{"formula": "LiScI₄", "sg": "C2/m", "case": "I-site S (S_I) (next to 1 Li and 2 Sc), 1 in 24", "xc": "HSE06+D3(BJ)", "remark": "doubtful: it includes the strain energy of another functional's geometry", "energy of substitution [eV]": 1.78}
{"formula": "OsBr₄", "sg": "Cmmm", "case": "Os-site Fe (Fe_Os), 1 in 6", "xc": "HSE", "remark": "doubtful: it includes the strain energy of another functional's geometry", "energy of substitution [eV]": -1.09}
{"formula": "CdSnP₂ chalcopyrite", "case": "Sn-site Mg (Mg_Sn), 1 in 8", "xc": "r2SCAN+D3(BJ)-ATM", "energy of substitution [eV]": 0.83}
{"formula": "Nb₁₃Pd₃", "sg": "Amm2", "case": "Nb-site Mo (Mo_Nb) (site 5 of 7), 1 in 26", "xc": "HSE", "energy of substitution [eV]": 0.23}
{"formula": "2H-YCuO₂", "sg": "P6₃/mmc", "case": "Cu-site Hg (Hg_Cu), 1 in 8", "xc": "r2SCAN+rVV10", "remark": "doubtful: it includes the strain energy of another functional's geometry", "energy of substitution [eV]": 1.96}
{"formula": "Na₃InCl₆", "sg": "R3", "case": "Na-site Pb (Pb_Na) (site 3 of 3), 1 in 9", "xc": "LDA", "remark": "doubtful: it includes the strain energy of another functional's geometry", "energy of substitution [eV]": 2.96}
{"formula": "La2PtPd5", "sg": "Pbam", "case": "Zn substituting for Pt, 1 in 4", "xc": "BEEF-vdW", "remark": "doubtful: it includes the strain energy of another functional's geometry", "energy of substitution [eV]": 0.50}
{"formula": "rock-salt GaN", "sg": "Fm3̄m", "case": "Ga-site Sb (Sb_Ga), 1 in 27", "xc": "r²SCAN", "remark": "doubtful", "energy of substitution [eV]": 3.51}
{"formula": "CaPtSi", "sg": "P2₁3", "case": "Si-site Sn (Sn_Si), 1 in 16", "xc": "r²SCAN", "energy of substitution [eV]": 0.89}
{"formula": "MoSi2-type Ti₂Pd", "sg": "I4/mmm", "case": "Ti-site Cd (Cd_Ti), 1 in 18", "xc": "r²SCAN", "energy of substitution [eV]": 0.91}
{"formula": "MoSi₅C₆", "sg": "P3m1", "case": "Si-site Ga (Ga_Si) (site 4 of 5), 1 in 20", "xc": "r²SCAN", "energy of substitution [eV]": 1.89}
{"formula": "Ge₄Sb₂Te₇", "sg": "R3̄m", "case": "Te-site Cl (Cl_Te) (site 4 of 4), 1 in 28", "xc": "rVV10", "remark": "doubtful", "energy of substitution [eV]": -0.62}
{"formula": "GeSiC", "sg": "Cm", "case": "C-site P (P_C) (site 1 of 2), 1 in 12", "xc": "GGA-PBEsol", "energy of substitution [eV]": -0.17}
{"formula": "CoNiSi", "sg": "Pnma", "case": "Si-site Cr (Cr_Si), 1 in 8", "xc": "r²SCAN", "remark": "doubtful: it includes the strain energy of another functional's geometry", "energy of substitution [eV]": 2.41}
{"formula": "BaAg2SiSe2Te2", "sg": "C2", "case": "Bi substituting for Se, 1 in 8", "xc": "GGA-PBEsol", "energy of substitution [eV]": 1.75}
{"formula": "Au₃Sn₂Sb₂", "sg": "C2/m", "case": "Au-site Pd (Pd_Au) (7-fold site), 1 in 12", "xc": "PET-OMAD-S (machine-learned potential)", "energy of substitution [eV]": -0.65}
{"formula": "Ti₂ZnSb₃", "sg": "P4̄m2", "case": "Zn-site Cd (Cd_Zn), 1 in 4", "xc": "PET-OMAD-S (machine-learned potential)", "energy of substitution [eV]": 0.58}
{"formula": "Ga₅AlAs₅Sb", "sg": "Pm", "case": "Al-site Zn (Zn_Al), 1 in 4", "xc": "GGA-PBEsol", "energy of substitution [eV]": 0.68}
{"formula": "MgYAu₂", "sg": "P6₃/mmc", "case": "Mg-site In (In_Mg), 1 in 8", "xc": "mBEEF", "remark": "doubtful: it includes the strain energy of another functional's geometry", "energy of substitution [eV]": 0.22}
{"formula": "LaNiBi", "sg": "P6₃/mmc", "case": "Bi-site In (In_Bi), 1 in 12", "xc": "GGA-PBEsol", "energy of substitution [eV]": 0.98}
{"formula": "NbS", "sg": "P3m1", "case": "Nb-site Bi (Bi_Nb), 1 in 18", "xc": "PET-OMAD-S (machine-learned potential)", "energy of substitution [eV]": 4.09}
{"formula": "BaWN₃", "sg": "P1", "case": "N-site S (S_N) (site 5 of 6), 1 in 18", "xc": "PET-OMAD-S (machine-learned potential)", "energy of substitution [eV]": 0.07}
{"formula": "rock-salt SnSe", "sg": "Fm3̄m", "case": "Sn-site Ru (Ru_Sn), 1 in 16", "xc": "LDA", "remark": "doubtful: it includes the strain energy of another functional's geometry", "energy of substitution [eV]": 2.65}
{"formula": "BaSr2RhO5", "sg": "Immm", "case": "Bi substituting for Rh, 1 in 4", "xc": "GGA-PBEsol", "energy of substitution [eV]": 0.51}